Calculated properties

| Formula | Space group | Case | Functional | Remark | Average volume per atom [Å^3/atom] |
|---|---|---|---|---|---|
| Nb4N4S3O | P1, triclinic | - | r²SCAN | - | 13.7 |
| TeSe2 | R-3m, rhombohedral | - | PET-OMAD-S+D3(BJ) (machine-learned potential) | doubtful: it relaxed to a cell whose proportions differ from the given one's by over 8% | 24.7 |
| AlBiSbInO6 | R3 | at 2 GPa | r²SCAN | - | 12.8 |
| La2Ru2GeSi | P4mm | at 6 GPa | r2SCAN+SOC | - | 20.4 |
| ZrTeS4 | P2/m | - | rev-vdW-DF2 | - | 23.7 |
| FrBiN2 | Fd-3m, cubic | - | GGA-PBEsol | - | 27.6 |
| TiNb5C3 | R3, rhombohedral | - | SevenNet-0 (machine-learned potential) | - | 14.2 |
| TiRu2CN2 | P-3m1, trigonal | - | HSE | - | 10.0 |